First-principles data

Calculations on the reaction TiO(CH3CH(CH3)O)2* → TiO(CH3CH(CH3)O)* + CH3CH(CH3)O* on N/Ti-terminated TiN(100) with rev-vdW-DF2 yield a Ti-O distance in the transition state (breaking bond) of 3.40 Å, a magnitude of the transition state's imaginary frequency (rigid slab) of 49 cm-1, a net Bader charge on the adsorbate in the transition state of -1.04 e and a zero-point correction to the forward barrier of -0.03 eV.